{"compound": "LaFe₂AlO₆", "space_group": "Imm2, No. 44", "system": "(100) facet, 8.4 Å thick film", "method": "PBEsol+DMFT", "largest screened d-shell local moment in the paramagnetic phase [Bohr magnetons]": 4.699, "maximum instantaneous local moment of a d shell [Bohr magnetons]": 4.727}
{"compound": "ZrIr₂Pd", "space_group": "P4/mmm, No. 123", "system": "neutral Pd_Zr defect, 32-atom simulation cell, with respect to the elemental phases", "method": "MACE-MPA-0 (machine-learned potential)", "formation enthalpy [eV]": 3.9}
{"compound": "SnGeO4", "space_group": "Pmmm", "system": "(100) surface, 7.6 Å film", "method": "r²SCAN", "E_surf [J/m^2]": 2.0}
{"compound": "ScAg8Zn2", "system": "(110) film, about 8 Å thick (on the ordered crystal's own axes)", "method": "PBEsol", "D(E) averaged from about 0.2 eV below to about 0.2 eV above E_F [states/eV per atom]": 0.449}
{"compound": "RbMo₃Se₃", "space_group": "P6₃/m, No. 176", "system": "(0001) facet, 4.5 Å thick film", "method": "HLE16", "ionization energy [eV]": 5.0}
{"compound": "perovskite LaTiO₃", "space_group": "Pnma, No. 62", "system": "(100) facet, 8.4 Å thick film", "method": "r²SCAN", "work function [eV]": 2.7}
{"compound": "ordered Cu₄Si₀.₅Ge₀.₅", "space_group": "P4/m, No. 83", "method": "optB86b-vdW", "mean atomic volume [A^3/atom]": 12}
{"compound": "CaZn₂AlSi", "system": "(100)-cut slab, ~12 Å thick ({100} of the parent tetragonal lattice), outermost Ca replaced by Ba", "method": "HSEsol+SOC", "calculated band-gap energy [eV]": 0.0}
{"compound": "PtCu6", "space_group": "R-3m", "system": "neutral Pt-on-Cu antisite (site 2 of 3), 28-atom cell, Cu-rich", "method": "PBEsol", "formation enthalpy [eV]": 0.3}
{"compound": "Ti₈Si", "space_group": "I4/mmm, No. 139", "method": "PET-OMat-S (machine-learned potential)", "K_0 [GPa]": 114}
{"compound": "CaGe2O5", "space_group": "P-1", "system": "Si substituting for O (site 1 of 5), 1 in 20", "method": "optB86b-vdW", "calculated largest energy gap near the Fermi level [eV]": 1.504, "calculated gap between the highest occupied and lowest unoccupied levels [eV]": 1.504}
{"compound": "Pd₃Si₄", "space_group": "C2/m, No. 12", "method": "PBEsol", "D(E) averaged from about 0.4 eV below to about 0.4 eV above E_F [states/eV per atom]": 0.318}